First-principles data

When Hf2Te8TiZr [P2/m] is calculated with PBE+D3(BJ), the alloy formation enthalpy from the P2/m parent compounds Hf3TiTe8 and Zr3TiTe8 is -0.332 meV/atom.